bare Ir(111), band of the bend of IrH bonded to 9 Ir and Si (the higher in wavenumber of 2 such; one mode per cell) at the reacting site before the step SiH2Cl* → SiH2* + Cl* (earlier: SiH2Cl2 dissociates at its bond to Cl), 1.0 nm² cell
functional: rev-vdW-DF2
remark: such values missed their lab check in r2SCAN+rVV10; one H had left the Si atom beforehand, which the equation doesn't show
ν̃_harm: 409 cm-1

α-Ge, (Va$_{\mathrm{Ge}}$–S$_{\mathrm{Ge}}$) defect complex, net spin 1 μB at charge -1 and 0 μB at charge -2
functional: hybrid DFT (HSE06)
remark: less sure for a partly filled level; depends on the cell's size; such values missed their lab check
emission bandwidth at 0 K for electron capture by a center of charge -1: 0.07 eV
emission FWHM at 0 K for hole capture in charge state -2: 0.06 eV

a-SiO$_2$ (4.1 OH/nm²), Nb atom (in Cl3Nb; bonded to 3 Cl, and to 2 O of the surface) of the adsorbed product of the step O-H* + O-NbCl4* → (O)2NbCl3* + HCl (earlier: NbCl5 binds at O-H and loses Cl as HCl), coverage 0.69 per nm²
functional: r2SCAN ΔSCF on r2SCAN+rVV10 geometries
remark: its lab check passed, but had no case like this; one small patch, and a learned potential made the glass; the surface is metastable, as it has a lower form; its calibration, in a metal, may not carry over; the product may have lower forms; less sure, as electrons probably drifted into a level that the hole pulls down; less sure for a transition metal in a compound
E$_B$(Nb 3d5/2) (adsorbate-free surface E$_{vac}$ = 0, calibrated to one experimental line): 214.13 eV

amorphous mixed oxide of indium, gallium and zinc in the atomic proportions 2:3:1, O atom (bonded to 1 In, 1 Ga and 1 Zn; 3.23 Å from the defect) at interstitial H (charge -1; as a hydroxyl; nearest metals Ga at 2.5 Å, In at 2.7 Å, In at 2.8 Å, In at 3.0 Å and Ga at 3.0 Å)
functional: DFT (r2SCAN)
remark: such values missed their lab check; a learned potential made the glass; it may ionize in a larger cell; metals trap two of the electrons, and in HSE06 such forms are almost never as stable as charge +1
¹⁷O quadrupole coupling C_Q (eQV_zz/h): 4.21 MHz
quadrupolar asymmetry parameter η$_Q$: 0.51

the reaction Al(acac)(CH3)* → Al(CH3)* + acac* on Ru(10-11), acac: acetylacetonate
functional: rev-vdW-DF2
remark: the barrier may be too low, as DFT didn't follow the whole path
TS Al···O distance (bond cleavage): 3.28 Å
abs(ν$_{imag}$) at the TS, rigid slab: 42 cm-1
q$_{ads}$(TS), net Bader charge: 0.02 e
ZPVE correction to the forward barrier height: -0.06 eV

reaction Ti(N(CH3)2)2Cl2(g) + 1/2 [AlCl3]2(g) + 5/2 H2(g) → TiAl(s) + HN(CH3)2(g) + CH3NCH2(g) + 5 HCl(g)
functional: ωB97M(2) with measured sublimation enthalpies and rev-vdW-DF2's formation energy of the solid
remark: the same calculation in ωB97M-V missed its lab check
reaction enthalpy ΔH at T = 298 K: 7.36 eV

gaseous SeO3, name: selenium trioxide
functional: G0W0@ωB97X-D3(BJ)//ωB97X-D3(BJ)
remark: not checked against measurements
binding energy of occupied level 6, counted from the highest, with levels of like energy grouped: 21.2 eV
binding energy of occupied level 7, counted from the highest, with levels of like energy grouped: 31.7 eV
binding energy of occupied level 8, counted from the highest, with levels of like energy grouped: 34.8 eV

hydroxylated wurtzite ZnO(0001) (5.6 bridging OH/nm²), O atom (in HOZn; bonded to H and Zn, and to Zn of the surface) of the adsorbed product of the step O-ZnMe* + H2O → O-Zn(OH)* + CH4 (earlier: ZnMe2 binds at O-H and loses Me as CH4), coverage 0.92 per nm²
functional: HSE06 ΔSCF on r2SCAN+rVV10 geometries
remark: its lab check passed, but had no case like this; the slab has an unscreened polarization field; the slab's own field lowers the top's lines by roughly 0.2 eV against the substrate's; the product may have lower forms
E$_B$(O 1s) (adsorbate-free surface E$_{vac}$ = 0, calibrated to one experimental line): 534.69 eV
XPS chemical shift of O 1s from the substrate component: 1.57 eV

gas-phase formation of MoO(CH$_3$S)Cl$_3$ and HCl from MoOCl$_4$ and CH$_3$SH by protonolysis
functional: PBE0-D3(BJ)//ωB97X-D3(BJ)
remark: the same calculation in ωB97M-V missed its lab check on transition metals' reaction enthalpies
ΔH$_r$(T = 298 K): -12.9 kJ mol⁻¹

In-Ga-O in the amorphous phase (In:Ga at. ratio 1:2), O atom (neighbours Ga at 1.86 Å (which has 4 O), Ga at 1.86 Å (4 O), In at 2.19 Å (5 O); 3.72 Å from the defect) at an O vacancy (charge 0; the missing O was bonded to 1 In and 2 Ga; nearest metals Ga at 1.6 Å, In at 1.7 Å, Ga at 1.9 Å, Ga at 3.0 Å and Ga at 3.4 Å)
functional: LAK with a full core hole on r2SCAN geometries
remark: such values missed their lab check; a learned potential made the glass
ΔE$_{onset}$ (O K-edge XAS, relative to the same atom without the defect): 0.54 eV
ΔE$_{centroid}$ (O K-edge XAS, relative to the same atom without the defect): -0.08 eV

Ta (space group Im$\bar{3}$m), tantalum interstitial at an edge dislocation with Burgers vector b = 1/2⟨111⟩, Burgers vector 1/2⟨111⟩, line along ⟨112⟩, glide plane (110), one defect per 8.0 Å of line
functional: RPBE on PBEsol geometries
remark: the same calculation in r2SCAN missed its lab check; may not be converged with the cell's size
binding energy to the dislocation (positive = attractive): 3.99 eV

nitrogen vacancy near the SiO$_2$/GaN(1$\bar{1}$00) interface, 1.7 Å into the GaN from interface 1, at a site bonded to 4 Ga
functional: DFT (r2SCAN)
remark: one site in one model; includes a wider rearrangement of the stack; the same calculation in HSE06 missed its lab check
effective Hubbard correlation energy U of the defect at charge -1: 1.21 eV

Mo_5 on clean monoclinic WO$_3$(001), unreacted with the surface
functional: rev-vdW-DF2
remark: the same calculation in r2SCAN+rVV10 missed its lab check; the flat form isn't level
energy of the heaped or upright form relative to the flat-lying form: -1.08 eV

gas-phase formation of GaI$_3$ and HF from GaFI$_2$ and HI by protonolysis
functional: PW6B95-D3(BJ)//ωB97X-D3(BJ)
remark: the same calculation in ωB97M-V missed its lab check on activation energies
singlet TS enthalpy relative to isolated reactants (T = 298 K): -12.9 kJ mol⁻¹

hydroxylated rutile SnO$_2$(110) with 4.7 on-top OH and 4.7 bridging OH per square nanometre, reaction O-ZnMe* + H2O → O-Zn(OH)* + CH4 (co-reactant's ligand exchange; following O-H* + ZnMe2 → O-ZnMe* + CH4; the grafted Zn is bonded to one O and one OH of the surface), 1.29 nm² cell
functional: HSE06-D3(BJ)//r2SCAN+rVV10
remark: not checked against measurements; sensitive to the slab's thickness
reactant adsorption energy (negative if bound): -0.84 eV
ΔE$_{rxn}$ from the separated reactants to the separated products, at the most favourable site found: -0.41 eV

bare NiAl(110), ordered monolayer of the alkyne C8H6 (R-C≡CH → RCC* + ½ H2, R = phenyl), 4.33 molecules per nm², 2 per cell
functional: rev-vdW-DF2
remark: not checked against measurements
average reaction energy per adsorbate (uncoated surface and gas as reference, negative = favourable): -1.48 eV
area-normalized reaction energy with respect to the uncoated substrate and the vapor (negative values favorable): -6.4 eV/nm²
WF of the uncoated surface: 4.89 eV

upward diffusion of subsurface hydrogen at the Si/Ti-terminated (0001) facet of Ti$_5$Si$_3$, the most weakly bound atom of an adsorbed layer of 10.4 H atoms/nm² (5 per cell), with the others left on the surface, from its most stable site 2.15 to 4.3 Å deep to that up to 2.15 Å deep
functional: BEEF-vdW on rescaled rev-vdW-DF2 geometries
remark: not checked against measurements
zero-point-exclusive overall barrier height: 0.35 eV

alpha-Al$_2$O$_3$, (Y$_{\mathrm{Al}}$–C$_{\mathrm{O}}$) defect complex, charge -1, spin 1/2, about C1 symmetry, nucleus: Y with 5 O at 2.07 to 2.29 Å and 1 C at 2.20 Å, part of the defect, 2.2 Å from the atom with the most spin
functional: DD-PBE0 on HSE06 geometries
spin density integrated over the atom's Voronoi cell: 0.070 electrons

dissociation of [Te(HPO$_4$)(OH)$_5$]⁻ into [Te(PO$_4$)(OH)$_5$]²⁻ and H⁺ in water, ligand, in any protonation state: phosphate
functional: r2SCAN-D4/SMD//B3LYP-D4 with no outer waters and a literature proton hydration energy
remark: the same calculation in ωB97M-V/SMD missed its lab check; the method's mean absolute error on like measurements is 4.0 log units
acid dissociation exponent at 25 °C: 7.5

baddeleyite-type HfO$_2$, (H$_{\mathrm{i}}$–Ba$_{\mathrm{Hf}}$) defect complex, net spin 0 μB at charge +1 and 1 μB at charge 0
functional: DD-r2SCAN
remark: one charge is never the lowest (negative U); from an extrapolated curve; such barriers missed their lab check, and real ones can be far lower
classical thermal barrier for electron capture from the 1D configuration-coordinate model, starting charge state +1: 0.04 eV
E$_b$ (Marcus), electron capture, q = +1: 0.14 eV

adsorbate-free Ag(111), etch step CCl4(g) → CCl3 (on 1 Ag) + Cl (on 3 Ag) (CCl4 breaking its C-Cl bond), 1.15 nm² cell
functional: RPBE//r2SCAN+rVV10
remark: not checked against measurements
activation energy from the adsorbed state: 0.32 eV
TS energy relative to separated reactants: 0.73 eV
reverse barrier: 0.80 eV
overall activation energy, taken as the largest climb from any state to a later one: 0.73 eV

zinc at the Σ5 [001](310) symmetrical tilt grain boundary in fcc rhodium, substituting for Rh, 4.38 solute atoms per nm²
functional: r2SCAN + Landauer transport
remark: this method missed its lab check on pure metals' clean boundaries; may not be converged
solute-induced increase in specific grain boundary resistance: 0.155 fΩ m²
specific resistance (resistance × area): 0.680 fΩ m²
R̄: 61.7 %
Landauer conductance per unit area: 0.9068 ×10¹⁵ S/m²

diffusion of the pair of substitutional P and a vacancy on Ni sites in bulk MnP-type NiSi
functional: DFT (r2SCAN)
remark: not checked against measurements; the defect's lowest form includes an antisite, and might come apart
migration energy: 2.38 eV

4H-SiC (space group P6$_3$mc), vacant carbon site neighboring silicon-site vanadium, 4H polytype, charge +1, spin 1, on the hexagonal site of C and the hexagonal site of Si, about C3v symmetry, nucleus: Si with 3 C at 1.86 Å, 2.95 Å from the atom with the most spin, mean of 3 alike
functional: PBEsol on HSE06 geometries
remark: the isotropic part lacks core polarization
A$_{iso}$(²⁹Si): -13.4 MHz
anisotropic part b of the silicon-29 hyperfine interaction (where A∥ = a + 2b): -3.68 MHz